DFT results

We ran DFT-r2SCAN on In incorporated on the Rh sublattice (In_Rh) in RhAl (rhodium aluminide) [Pm-3m, #221] and found that its Bader charge on In is -0.41 e, its In magnetic moment is 0 μ_B, its V_rel is 10.4 Å3, its minimum In-Al distance is 2.70 angstrom and its minimum In-Rh distance is 2.96 angstrom. When brittle cleavage along a (111) sheet of In solutes occupying Cu lattice sites in Cu (copper) [Fm-3m, #225] (In at the cleaved surface after relaxation, In areal density 9.04 nm⁻², i.e. 1 per 2 in-plane primitive cells, uncharged cell, interlayer spacing 2.06 Å at the cut) is calculated with DFT-r2SCAN, the Bader charge on In is 0.24 e, the nearest-neighbor In-In distance is 2.527 angstrom and the In height above the topmost host atom is 0.82 angstrom. When interstitial In in amorphous Zr₂Al₂O₇ (for q = 0, averaged over cells with only the lowest-energy site of each counted) is calculated with DFT-r2SCAN (remark: a learned potential made the glass; charge or spin leaves the guest in some cells), the Bader charge of In is 0.92 e and the net spin moment is 1 μ_B. We ran DFT-r2SCAN on an As-site vacancy complexed with Si incorporated on the Ga sublattice (V_As–Si_Ga) in CuAu-I ordered In₀.₅Ga₀.₅As [P-4m2, #115] (In and Ga in alternate (001) planes (the real alloy is mostly random), charge 0, atom: In with 3 As at 2.69 to 2.76 Å and 1 In at 2.95 Å, 2.1 Å from the defect) (remark: the vacancy's electrons may be shared out unevenly) and found that its In Bader charge q (ground state) is 0.54 e and its defect-induced change in the Bader charge on indium is -0.17 e. When an In atom (in C6H18ClInSbSi2; bonded to Cl and Sb, and to 2 O of the surface) of the adsorbed product of the step O-InCl2* + Sb(SiMe3)3 → O-InCl(Sb(SiMe3)2)* + SiMe3Cl (earlier: InCl3 monomer binds at O-H and loses Cl as HCl) on α-cristobalite SiO₂(101) with 4.9 Q³ silanols/nm² (coverage = 0.61/nm2) is calculated with r2SCAN on r2SCAN+rVV10 geometries (remark: the product may have lower forms; less sure, as electrons probably drifted into a level that the hole pulls down), the final-state Bader charge of In, including the core-hole charge is 1.58 e and the gain in QTAIM electron population of the adsorbate due to the core hole (exaggerates the charge transfer) is 0.17. We ran DFT-r2SCAN on interstitial In in amorphous La₂O₃ (for q = +3, averaged over cells with only the lowest-energy site of each counted) (remark: a learned potential made the glass) and found that its Bader charge of In is 1.78 e and its net spin moment is 0.0 μ_B. We ran DFT-r2SCAN on C on P's site next to O on P's site in zinc-blende InP [F-43m] (charge 0) and found that its atoms-in-molecules (AIM) charge of one indium atom 1.7 Å from the defect's center is 0.88 e, its 2-atom average of the In net atomic charge (Bader) at 3.0 Å from the defect center is 0.99 e, its 2-atom average of the In net atomic charge (Bader) at 3.1 Å from the defect center is 0.90 e, its 2-atom average of the P net atomic charge (Bader) at 3.4 Å from the defect center is -0.83 e, its atoms-in-molecules (AIM) charge of one indium atom 4.1 Å from the defect's center is 1.01 e and its atoms-in-molecules (AIM) charge of one indium atom 4.3 Å from the defect's center is 0.88 e. When vacancy-assisted In migration in HfN (hafnium(III) nitride) [Fm-3m, #225] (occupying the Hf lattice site, associated with a missing Hf atom) is calculated with DFT-r2SCAN, the QTAIM charge of In in the ground-state configuration is 1.65 e, the magnetic moment of In in the lowest-energy state is 0 μ_B, the ground-state relaxation volume is -0.5 Å3 and the shortest In–N interatomic distance in the most stable configuration is 2.20 angstrom. When In incorporated on the Zr sublattice (In_Zr) in ZrB₂ (zirconium boride) [P6/mmm, #191] is calculated with DFT-r2SCAN, the Bader charge on In is 1.11 e, the In magnetic moment is 0 μ_B, the V_rel is 1.5 Å3, the minimum In-B distance is 2.58 angstrom and the minimum In-Zr distance is 3.15 angstrom. When an In atom (bonded to O of the surface) of adsorbed InCp (with a ligand detached from its metal) on clean a-InGaZnO₄ slab (coverage = 0.86/nm2) is calculated with r2SCAN on r2SCAN+rVV10 geometries (remark: one small patch, and a learned potential made the glass; partly dissociated, with a bond stretched by over 18%), the ground-state q_Bader(In) is 0.81 e, the final-state Bader charge of In, including the core-hole charge is 1.44 e and the gain in QTAIM electron population of the adsorbate due to the core hole (exaggerates the charge transfer) is 0.31. We ran DFT-r2SCAN on interstitial In in amorphous Ti₃₅Al₁₅N₅₀ (starting positions at the largest voids, after relaxation, mean over sites) (remark: a learned potential made the glass) and found that its net Bader charge on In in the relaxed resting position is 0.42 e, its V_Bader(In) at the energy minimum is 19.3 Å3, its magnetic moment of In at rest is 0 μ_B and its separation of the indium atom from its closest neighbor in the relaxed state is 2.30 angstrom. When vacancy-assisted In migration in Ni₂Si (dinickel silicide) [Pnma, #62] (at a Ni lattice site with a paired Ni vacancy, cell axes ordered b < a < c) is calculated with DFT-r2SCAN, the QTAIM charge of In in the ground-state configuration is 0.68 e, the magnetic moment of In in the lowest-energy state is 0 μ_B, the ground-state relaxation volume is 6.3 Å3, the shortest In–Ni interatomic distance in the most stable configuration is 2.56 angstrom and the shortest In–Si interatomic distance in the most stable configuration is 2.63 angstrom. We ran r2SCAN on r2SCAN+rVV10 geometries on a surface In atom (bonded to 5 O; 1.5 Å below the adsorbate-free surface's top heavy atom) beside the adsorbed product of the step O-Sn(NMe2)3* + H2O → O-Sn(NMe2)2(OH)* + HNMe2 (earlier: Sn(NMe2)4 binds at O-H and loses NMe2 as HNMe2) on bixbyite-phase In₂O₃(111) after hydroxylation, with 3.4 OH/nm² in bridging positions (coverage = 0.56/nm2) (remark: the product may have lower forms) and found that its ground-state q_Bader(In) is 1.88 e and its final-state Bader charge of In, including the core-hole charge is 2.28 e. We ran DFT-r2SCAN on a Li interstitial defect complexed with In incorporated on the Hf sublattice (Liᵢ–In_Hf) in m-hafnium(IV) oxide (charge 0, atom: In with 7 O at 2.14 to 2.44 Å and 1 Li at 2.36 Å, part of the defect) and found that its In Bader charge q (ground state) is 1.97 e. When In on C's site in HfC [Fm-3m] is calculated with DFT-r2SCAN, the Bader charge on In is -0.49 e, the In magnetic moment is 0 μ_B, the V_rel is 18.3 Å3, the minimum In-Hf distance is 2.59 angstrom and the minimum In-C distance is 3.29 angstrom. We ran DFT-r2SCAN on interstitial In in amorphous TaB₂ (starting positions at the largest voids, after relaxation, mean over sites) (remark: a learned potential made the glass) and found that its atoms-in-molecules (AIM) charge on In at the saddle of the easiest diffusion jump is 0.24 e, its QTAIM atomic volume of In at the saddle point of the hop with the smallest migration barrier is 15.7 Å3, its magnetic moment of In at the saddle point of the lowest-barrier hop is 0 μ_B and its nearest-neighbour distance of In at the saddle point of the lowest-barrier hop is 2.34 angstrom.